PBEsol+DMFT run on tetragonal HfMoO₄ (I4₁/amd, #141) finished: largest local d moment surviving at long times in the paramagnet = 1.891 μB, max. instantaneous d moment = 2.209 μB
PBEsol+DMFT run on hexagonal Y₆FeSb₂ (P6̄2m, #189) finished: largest local d moment surviving at long times in the paramagnet = 0.485 μB, max. instantaneous d moment = 1.922 μB
PBEsol+DMFT run on tetragonal Ru₂Co₄PtGeSi₄ (I4mm, #107) finished: largest local d moment surviving at long times in the paramagnet = 0.358 μB, max. instantaneous d moment = 1.430 μB, quasiparticle mass renormalization = 1.445
PBEsol+DMFT run on tetragonal ZrNbMn₂(110) (P4/mmm, #123), slab thickness = 8.7 Å finished: largest local d moment surviving at long times in the paramagnet = 1.469 μB, max. instantaneous d moment = 2.450 μB, quasiparticle mass renormalization = 2.056